Computed values

crystal	symmetry	case	method	remark	Fermi contact hyperfine coupling of ⁴⁵Sc [MHz]	anisotropic hyperfine constant b of ⁴⁵Sc (A∥ = a + 2b) [MHz]
monoclinic ZrO$_2$	#14	scandium–nitrogen complex ($\mathrm{Sc_{Zr}}$–$\mathrm{N_{O}}$), charge +1, spin 1/2, on the O site with 3 Zr at a mean 2.09 Å, about C1 symmetry, nucleus: Sc with 6 O at 2.06 to 2.27 Å and 1 N at 2.13 Å, part of the defect, 2.13 Å from the atom with the most spin	DD-PBE0 on HSE06 geometries	transition-metal guests' couplings missed their lab check	-6.25	1.31